At the r2SCAN level, Ru2Si (space group C2/m) shows a mean Bader basin volume V_Bader of Ru of 14.7 Å³ and a mean Bader basin volume V_Bader of Si of 9.4 Å³.

According to r²SCAN+rVV10, Sb(N3)3 (space group P-1) has a mean Bader basin volume V_Bader of Sb of 19.6 Å³ and a mean Bader basin volume V_Bader of N of 13.4 Å³.

According to r2SCAN, RbCuO2 (space group Cmcm) has a mean Bader basin volume V_Bader of Rb of 27.1 Å³, a mean Bader basin volume V_Bader of Cu of 13.0 Å³ and a mean Bader basin volume V_Bader of O of 16.4 Å³.

According to r2SCAN, NiCu2 (space group Pnma) has a mean Bader basin volume V_Bader of Ni of 11.2 Å³ and a mean Bader basin volume V_Bader of Cu of 11.0 Å³.